Calculations on intact adsorbed SiHCl3 on OH-terminated amorphous InGaZnO4 (6.9 OH nm⁻²) (coverage 0.86 per nm²) with r2SCAN on r2SCAN+rVV10 geometries (remark: one small patch, and a learned potential made the glass; the surface is metastable, as it has a lower form; at best metastable, as a reacted form is lower; a bond of the surface opens) yield a shift of the vacuum level by the adsorbate (relative to the adsorbate-free surface) of 0.62 eV. Calculations on intact adsorbed RuCpEt(CO)2 on amorphous Al2O3 with 7.2 OH per nm² (coverage 0.90 per nm²) with r2SCAN on r2SCAN+rVV10 geometries (remark: one small patch, and a learned potential made the glass; the surface is metastable, as it has a lower form) yield a shift of the vacuum level by the adsorbate (relative to the adsorbate-free surface) of -0.43 eV. Calculations on the adsorbed product of the step O-Si(nPr)(OMe)2* + H2O → O-Si(nPr)(OH)(OMe)* + MeOH (earlier: Si(nPr)(OMe)3 binds at O-H and loses OMe as MeOH) on hydroxylated α-cristobalite SiO2(101) (single silanols, 4.9 OH/nm²) (coverage 0.61 per nm²) with r2SCAN on r2SCAN+rVV10 geometries (remark: the product may have lower forms) yield a shift of the vacuum level by the adsorbate (relative to the adsorbate-free surface) of -0.28 eV. With r2SCAN on r2SCAN+rVV10 geometries, we obtain for reacted H2S (split into SH (on Si) and H (on Ge)) on bare Si0.5Ge0.5(100), with buckled dimers (p(2×2)) (coverage 0.82 per nm²) (remark: one random arrangement of the alloy; other products may be lower) a shift of the vacuum level by the adsorbate (relative to the adsorbate-free surface) of 0.00 eV. Calculations on intact adsorbed HNMe2 on bare β-Si3N4 (0001) surface (coverage 0.67 per nm²) with r2SCAN on r2SCAN+rVV10 geometries (remark: the surface is metastable, as it has a lower form) yield a shift of the vacuum level by the adsorbate (relative to the adsorbate-free surface) of -0.83 eV. With r2SCAN on r2SCAN+rVV10 geometries, we obtain for intact adsorbed Si2Cl6 on clean MgO(100) slab (coverage 0.71 per nm²) (remark: a bond of the surface opens) a shift of the vacuum level by the adsorbate (relative to the adsorbate-free surface) of 1.05 eV. With r2SCAN on r2SCAN+rVV10 geometries, we obtain for reacted SiMe3Cl (split into C3H9Si (on O) and Cl (on In)) on In2O3(111) (bixbyite, clean surface) (coverage 0.56 per nm²) (remark: other products may be lower) a shift of the vacuum level by the adsorbate (relative to the adsorbate-free surface) of -0.09 eV. Calculations on reacted acetone (turned into C3H7O (with H from the slab, on Si)) on Si(100)-(2×1), with one H on each dimer atom (coverage 0.85 per nm²) with r2SCAN on r2SCAN+rVV10 geometries (remark: other products may be lower) yield a shift of the vacuum level by the adsorbate (relative to the adsorbate-free surface) of -0.13 eV. Calculations on intact adsorbed H2O2 on clean AlN(10-10) slab (coverage 1.08 per nm²) with r2SCAN on r2SCAN+rVV10 geometries (remark: at best metastable, as a reacted form is lower) yield a shift of the vacuum level by the adsorbate (relative to the adsorbate-free surface) of -0.13 eV. Calculations on the adsorbed product of the step O-H* + Zr(NMe2)4 → O-Zr(NMe2)3* + HNMe2 on hydroxylated w-ZnO(0001) with a bridging OH coverage of 5.6 nm⁻² (coverage 0.92 per nm²) with r2SCAN on r2SCAN+rVV10 geometries (remark: the slab has an unscreened polarization field; the product may have lower forms) yield a shift of the vacuum level by the adsorbate (relative to the adsorbate-free surface) of 0.94 eV. With r2SCAN on r2SCAN+rVV10 geometries, we obtain for the adsorbed product of the step (O)2Hf(NEtMe)2* + H2O → (O)2Hf(NEtMe)(OH)* + HNEtMe (earlier: Hf(NEtMe)4 binds at O-H and loses NEtMe as HNEtMe, then the grafted group loses NEtMe as HNEtMe to another O-H) on OH-terminated m-HfO2(-111) (terminal OH: 2.3 nm⁻², bridging OH: 2.3 nm⁻²) (coverage 0.76 per nm²) (remark: the product may have lower forms) a shift of the vacuum level by the adsorbate (relative to the adsorbate-free surface) of -0.35 eV. Calculations on reacted HfCp(NMe2)3 (turned into C11H24HfN3 (with H from the slab, on O)) on hydroxylated monoclinic ZrO2(-111), with 4.5 bridging OH per nm² (coverage 0.75 per nm²) with r2SCAN on r2SCAN+rVV10 geometries (remark: other products may be lower) yield a shift of the vacuum level by the adsorbate (relative to the adsorbate-free surface) of -0.43 eV.